Calculated properties

According to r2SCAN meta-GGA, grain-boundary Co in bcc W, S3 (111)[1-10] symmetric tilt boundary (Γ = 1/0.70 atoms/nm²) (remark: only its sign was checked against measurements) has a solute-induced change in the work of separation per solute atom in the Rice-Wang model, solute staying where cleavage leaves it (negative = embrittling) of 0.27 eV and a change in work of separation per area, solute retained at the site exposed by cleavage of 0.06 J m-2.